According to revTPSS, Hf₂ZrGeO₈ (space group #25) (remark: doubtful: it includes the strain energy of another functional's geometry) has a formation energy of -2.9 eV per atom.